Calculated properties

an extra La atom in amorphous La2Si2O7, charge +2, mean over cells' lowest sites by DFT-r2SCAN (remark: a learned potential made the glass; charge or spin leaves the guest in some cells) => La Bader charge 2.09 e, net magnetic moment (spin) 1 Bohr magnetons